Calculated properties

clean Si–Co–Si-terminated CoSi2(111), etch step HCl(g) → Cl (on 1 Si) + H (on 1 Co and 1 Si) (HCl breaking its H-Cl bond), in-plane supercell area: 1.10 nm2
functional: r2SCAN+rVV10
Cl-H separation at the saddle point (bond broken in the reaction): 1.43 Å
lower bound on the barrier's imaginary frequency along the reaction coordinate at the transition state: 405 cm⁻¹

Cl/Si(001)-(2×1), Cl-covered everywhere but the reaction site, reaction Cl* + H* → HCl(g) (recombinative desorption) at the two atoms of one dimer (Ge-Cl and Ge-H), 2.36 nm² simulation cell
functional: r2SCAN+rVV10
transition-state interatomic distance of the Cl–H bond made in the reaction: 1.42 Å
TS bond length of the Ge–H bond that is cleaved: 2.11 Å
TS bond length of the Ge–Cl bond that is cleaved: 2.51 Å
lower bound on the size of the imaginary frequency along the reaction coordinate at the TS: 176 cm⁻¹

fluorinated β-Ga2O3(010), with 2.9 terminal F and 8.7 bridging F per nm², etch step HCl(g) → Cl (on 1 Ga) + H (on 1 F) (HCl splitting its H-Cl bond, starting over Ga and O), 1.37 nm² cell
functional: r2SCAN+rVV10
remark: the path only exchanges a proton, and ends with the molecule whole; the surface is metastable, as it has a lower form
scissile Cl–H bond length in the transition structure: 1.46 Å
lower limit for the imaginary reaction-coordinate frequency of the activated complex: 414 cm⁻¹

otherwise clean Ge(001)-2×1 having one Sn atom as dimer partner of the first atom, reaction Cl* + H* → HCl(g) (recombinative desorption) at neighbouring atoms of two dimers in one row (Ge-Cl and Ge-H), 2.56 nm² simulation cell
functional: r2SCAN+rVV10
transition-state interatomic distance of the Cl–H bond made in the reaction: 1.45 Å
TS bond length of the Ge–H bond that is cleaved: 2.03 Å
TS bond length of the Ge–Cl bond that is cleaved: 2.61 Å
lower bound on the size of the imaginary frequency along the reaction coordinate at the TS: 128 cm⁻¹

otherwise clean Ge(001)-2×1, with one C atom as the first atom's partner in its dimer, reaction Cl* + H* → HCl(g) (recombinative desorption) at neighbouring atoms of two dimers in one row (Ge-Cl and Ge-H), 2.56 nm² cell
functional: r2SCAN+rVV10
transition-state interatomic distance of the Cl–H bond made in the reaction: 1.53 Å
TS bond length of the Ge–H bond that is cleaved: 1.92 Å
TS bond length of the Ge–Cl bond that is cleaved: 2.63 Å
lower bound on the size of the imaginary frequency along the reaction coordinate at the TS: 483 cm⁻¹

otherwise H-capped (000-1) surface of the 4H polytype of SiC, reaction SiH2Cl* + H* → SiH2* + HCl(g) (elimination from an adsorbed fragment; the group's Cl leaves with the other site's H, and its Si atom bonds to that site) at two neighbouring top atoms (C-SiH2Cl and C-H), computational cell spanning 0.98 nm^2
functional: r2SCAN+rVV10
TS bond length of the new Cl-H bond: 1.90 Å
TS bond length of the new Si-C bond: 2.24 Å
TS bond length of the scissile Si-Cl bond: 2.82 Å
TS bond length of the scissile C-H bond: 1.17 Å

otherwise H-covered Si(001)-(2×1) with an in-plane strain of +3.0%, reaction Cl* + H* → HCl(g) (recombinative desorption) at neighbouring atoms of two dimers in one row (Si-Cl and Si-H), 2.51 nm² simulation cell
functional: r2SCAN+rVV10
transition-state interatomic distance of the Cl–H bond made in the reaction: 1.36 Å
TS bond length of the Si–H bond that is cleaved: 2.19 Å
TS bond length of the Si–Cl bond that is cleaved: 3.35 Å
lower bound on the size of the imaginary frequency along the reaction coordinate at the TS: 127 cm⁻¹

otherwise hydrogen-terminated silicon (001)-(2×1) with one antimony atom in the nearest equivalent top site not bonded to the reaction site, reaction Cl* + H* → HCl(g) (recombinative desorption) at the two atoms of one dimer (Si-Cl and Si-H), Sb with no H attached, in-plane cell area 2.36 nm2
functional: r2SCAN+rVV10
remark: the saddle may be that of another motion
transition-state interatomic distance of the Cl–H bond made in the reaction: 1.29 Å
TS bond length of the Si–H bond that is cleaved: 3.79 Å
TS bond length of the Si–Cl bond that is cleaved: 2.92 Å
lower bound on the size of the imaginary frequency along the reaction coordinate at the TS: 138 cm⁻¹

otherwise hydrogen-terminated silicon (001)-(2×1) with one phosphorus atom in the nearest equivalent top site not bonded to the reaction site, reaction Cl* + H* → HCl(g) (recombinative desorption) at neighbouring atoms of two dimers in one row (Si-Cl and Si-H), P with no H attached, in-plane cell area 2.36 nm2
functional: r2SCAN+rVV10
transition-state interatomic distance of the Cl–H bond made in the reaction: 1.36 Å
TS bond length of the Si–H bond that is cleaved: 2.18 Å
TS bond length of the Si–Cl bond that is cleaved: 3.30 Å
lower bound on the size of the imaginary frequency along the reaction coordinate at the TS: 125 cm⁻¹

otherwise clean Si(001)-2×1 with one Sn atom occupying the closest equivalent top site that is not bonded to the site, reaction Cl* + H* → HCl(g) (recombinative desorption) at neighbouring atoms of two dimers in one row (Si-Cl and Si-H), 2.36 nm² simulation cell
functional: r2SCAN+rVV10
remark: the saddle may be that of another motion
transition-state interatomic distance of the Cl–H bond made in the reaction: 1.29 Å
TS bond length of the Si–H bond that is cleaved: 3.63 Å
TS bond length of the Si–Cl bond that is cleaved: 2.78 Å
lower bound on the size of the imaginary frequency along the reaction coordinate at the TS: 226 cm⁻¹

otherwise clean pseudomorphic Si0.75Ge0.25(001)-2×1 on Si (−1.0% in-plane strain), reaction Cl* + H* → HCl(g) (recombinative desorption) at neighbouring atoms of two dimers in one row (Ge-Cl and Ge-H), 2.36 nm² simulation cell
functional: r2SCAN+rVV10
remark: one random arrangement of the alloy; the saddle may be that of another motion
transition-state interatomic distance of the Cl–H bond made in the reaction: 1.29 Å
TS bond length of the Ge–H bond that is cleaved: 3.58 Å
TS bond length of the Ge–Cl bond that is cleaved: 2.85 Å
lower bound on the size of the imaginary frequency along the reaction coordinate at the TS: 216 cm⁻¹

H-covered Si(001)-2×1 with unrebonded SB steps, reaction Cl(g) + H* → HCl(g) (abstraction by a radical) at a surface Si atom at a step's edge, 4.73 nm² cell
functional: r2SCAN+rVV10
remark: other bonds change too
transition-state interatomic distance of the Cl–H bond made in the reaction: 1.99 Å
TS bond length of the Si–H bond that is cleaved: 1.55 Å
lower bound on the size of the imaginary frequency along the reaction coordinate at the TS: 361 cm⁻¹

H/Ge(001)-(2×1), H-covered everywhere but the reaction site, reaction Cl* + H* → HCl(g) (recombinative desorption) with one atom from each of two neighbouring top atoms that aren't dimerised (GeH-Cl and SnH-H), 2.56 nm² simulation cell
functional: r2SCAN+rVV10
transition-state interatomic distance of the Cl–H bond made in the reaction: 1.39 Å
TS bond length of the Sn–H bond that is cleaved: 2.24 Å
TS bond length of the Ge–Cl bond that is cleaved: 2.85 Å
lower bound on the size of the imaginary frequency along the reaction coordinate at the TS: 221 cm⁻¹